With HSE06 on r2SCAN+rVV10 geometries, we obtain for wurtzite-type GaN with lutetium substituted on 16.7% of the cation sites ((0001) film at 0% biaxial strain, one quasi-random Ga40Lu8N48 cell, lowest unconstrained path found for polarization reversal in 48 formula units) (remark: not checked against measurements) a transition-state energy for polarization switching, relative to the initial polar state of 94.0 meV per formula unit.
With ωB97M-V//ωB97X-D3(BJ), we obtain for gaseous GeCl3(SMe) (name: trichloro(methanethiolato)germane) a Cl 3p contribution to the orbital occupied by the extra electron at the optimized anion geometry of 42 %, a Ge 4s contribution to the orbital occupied by the extra electron at the optimized anion geometry of 28 %, a Ge 4p contribution to the orbital occupied by the extra electron at the optimized anion geometry of 16 %, a S 3p contribution to the orbital occupied by the extra electron at the optimized anion geometry of 9 % and a root-mean-square radius of the excess electron's orbital at the optimized anion geometry of 2.3 Å.
Calculations on wurtzite-type AlN with scandium substituted on 41.7% of the cation sites ((0001) film at -2% biaxial strain, one quasi-random Al28Sc20N48 cell, single domain) with LDA (remark: not checked against measurements) yield a piezoelectric modulus d33,f of a laterally clamped film along the surface normal of 12.44 pm/V.
With r2SCAN+rVV10, we obtain for a Ru atom (in O3Ru; bonded to 3 O, and to Si of the surface) of reacted RuO4 (split into O2Ru (on Si) and 2 × O (on Si)) on (OH + H)/Si(100)-(2×1) (one pair per dimer, all OH on one side of the row) (coverage 0.85 per nm²) (remark: other products may be lower) a minimum bond distance r_min(Ru–O) of 2.06 Å, a length of the longest ruthenium–oxygen bond of 2.20 Å, a ruthenium–silicon bond distance to the surface of 2.27 Å and a z − z(top heavy atom of the adsorbate-free surface) of -2.0 Å.